pristine Pt(111), reaction Hf(OtBu)4 → C16H35HfO4* + H* (by C-H scission; Hf(OtBu)4 = tetrakis(tert-butoxo)hafnium), supercell area of 1.67 nm²
functional: r2SCAN+rVV10
remark: its electronic state is in doubt
Bader net atomic charge of the reacting Pt at the saddle point: 0.02 e
Bader net atomic charge of the reacting C at the saddle point: -0.11 e
Bader net atomic charge of the reacting H at the saddle point: 0.10 e